First-principles data

Formula & Symmetry & Case & Method & Remark & Result \\
\hline
gaseous ZrF(OH)3 & - & name: fluorotrihydroxozirconium & ωB97M-V//ωB97X-D3(BJ) & not checked against measurements & vertical ionisation energy (VIE) 11.51 eV; adiabatic ionisation energy 10.79 eV \\
solid In(C7H14NOS)3 (C7H14NOS has SMILES CC(C)N(C(=O)[S-])C(C)C) & - & molecular crystal, SG P-1, 2 f.u./primitive cell & rev-vdW-DF2 & - & density 1.423 g cm⁻³; wavenumber of the softest optical mode at Γ 25 cm^-1 \\
non-crystalline In–Ga–Zn oxide with [In]:[Ga]:[Zn] = 2:1:3 & - & In atom (neighbours O at 2.11, 2.23, 2.24, 2.25 and 2.62 Å; H at 1.73 Å; nearest metal Ga at 3.12 Å; 1.73 Å from the defect) at interstitial H (charge -1; as H on metal; nearest metals In at 1.7 Å, Ga at 2.6 Å, Zn at 2.7 Å, Ga at 2.8 Å and Zn at 3.1 Å) & HSE06 ΔSCF on r2SCAN geometries & not checked against measurements; a learned potential made the glass; usually not the lowest form at this charge; includes a lasting rearrangement of the glass; without the cell's charged background, about 0.2 eV higher per unit of positive charge & In 3d chemical shift in binding energy, referenced to the average of all In sites in the defect-free film -0.09 eV \\
adsorbate-free Cu(111) & - & F atom (bonded to 3 Cu of the surface) of adsorbed atomic F, at a coverage of 1.14/nm² & RPBE ΔSCF on r2SCAN+rVV10 geometries & its lab check passed, but had no case like this & fluorine 1s electron binding energy below the Fermi level after calibration against a single experimental peak 683.08 eV \\
F + Ar system (two neutral atoms in free space) & - & projectile: F, target: Ar at rest, energy: lab frame, scattering: classical, potential: repulsive part, state: lowest found & scalar-relativistic r2SCAN & not checked against measurements & nuclear stopping cross-section S_n(E) at E = 148 eV 140 eV Å²; nuclear stopping cross-section S_n(E) at E = 443 eV 245 eV Å²; nuclear stopping cross-section S_n(E) at E = 1476 eV 371 eV Å²; nuclear stopping cross-section S_n(E) at E = 4427 eV 442 eV Å² \\
V_Si defect in the near-interface region of SiO2-on-Si0.75Ge0.25(001) with Si0.75Ge0.25 pseudomorphically strained to Si & - & z = 8.9 Å into Si0.75Ge0.25, with z = 0 at interface 2, site surrounded by 1 Ge and 3 Si nearest neighbours & r2SCAN & one site in one model; a nearby site is lower; a lower state of another sort isn't counted; not converged with the cell's size; the same calculation in HSE06 missed its lab check & U_eff = E(q+1) + E(q−1) − 2E(q) at q = 0 0.34 eV; U_eff = E(q+1) + E(q−1) − 2E(q) at q = -1 0.17 eV; U_eff = E(q+1) + E(q−1) − 2E(q) at q = -2 0.78 eV \\
gas-phase reaction Al(MeCp)(CH3)2 → Al(MeCp) + C2H6 & - & - & optB88-vdW//PBE0-D3(BJ) & not checked against measurements & molar enthalpy of reaction at 298 K 44.6 kJ/mol \\
tetragonal perovskite BaTiO3 & - & Na_Ti defect & r2SCAN & the perfect host is probably unstable at 0 K; this charge state isn't settled & Q_Bader(Na), q = 0 0.85 e; Q_Bader(Na), q = -3 0.85 e \\
single Al atom adsorbed on TiN(111) with a monolayer of NH in the positions the next N layer would occupy & - & - & transition-state theory on rev-vdW-DF2 with r2SCAN+rVV10's prefactor & the same calculation in r2SCAN+rVV10 missed its lab check on barriers; an idealized termination & per-path rate constant for hopping in the lowest-barrier direction at 25 °C 20 s⁻¹; per-path rate constant for hopping in the lowest-barrier direction at 100 °C 4100 s⁻¹; per-path rate constant for hopping in the lowest-barrier direction at 250 °C 1.8e+06 s⁻¹; per-path rate constant for hopping in the lowest-barrier direction at 400 °C 5.3e+07 s⁻¹ \\
the reaction RuI* → Ru* + I* on Ru(0001) & - & - & harmonic transition-state theory on rev-vdW-DF2 & this method missed its lab check on barriers; an earlier saddle may be higher & base-10 logarithm of the per-site reverse rate constant in s⁻¹ at 300 °C and unit coverages 7.8 \\
gas-phase reaction BH2(OtBu) → BH2(OH) + Me2C=CH2 & - & - & transition-state theory on r2SCAN-D4//PBE0-D3(BJ) & not checked against measurements & log10 of the HPL rate constant k∞ in s⁻¹ at 200 °C -8.1; log10 of the HPL rate constant k∞ in s⁻¹ at 300 °C -4.2; log10 of the HPL rate constant k∞ in s⁻¹ at 400 °C -1.4 \\
dissociative electron attachment to gas-phase TeO2(OH)2 forming OH⁻ and TeO2(OH) & - & - & CCSD(T)//ωB97X-D3(BJ) & not checked against measurements & thermodynamic threshold energy at 0 K 1.23 eV \\
reaction Sc(N(CH3)2)* + H* → Sc* + HN(CH3)2* on Al/Sc-terminated Al3Sc(111) & - & - & harmonic transition-state theory on rev-vdW-DF2 & this method missed its lab check on barriers; the saddle is only one stage's, and another may be higher; DFT didn't follow the whole path & base-10 logarithm of the per-site forward rate constant in s⁻¹ at 200 °C and unit coverages 0.9; base-10 logarithm of the per-site forward rate constant in s⁻¹ at 300 °C and unit coverages 3.2; base-10 logarithm of the per-site forward rate constant in s⁻¹ at 400 °C and unit coverages 4.9; base-10 logarithm of the per-site reverse rate constant in s⁻¹ at 300 °C and unit coverages 12.9 \\
gas-phase ion-pair formation e⁻ + Ti(NMe2)(OH)2 → Ti(NMe2)(OH)⁺ + OH⁻ + e⁻ & - & - & ωB97M-V//ωB97X-D3(BJ) & not checked against measurements & thermodynamic threshold energy at 0 K 9.69 eV \\
α-quartz SiO2 & P3_221 & Mg_Si–H_i pair, μ_tot(q = -2) = 1 μB, μ_tot(q = -3) = 0 μB & HISS & one charge is never the lowest (negative U); the pair isn't bound at some charges; an unsure charge correction; such values missed their lab check & vertical absorption energy for exciting an electron from the defect at charge -3 to the conduction band 5.39 eV; classical (Franck-Condon) emission energy for radiative hole capture at charge -3 3.58 eV \\
gas-phase reaction Al(N(CH3)2)3 → Al(N(CH3)2) + CH3N(CH3)N(CH3)CH3 & - & - & PBE0-D3(BJ) & not checked against measurements & molar enthalpy of reaction at 298 K 347.7 kJ/mol; entropy change of the reaction at 298 K and 1 bar 167 J/(mol K) \\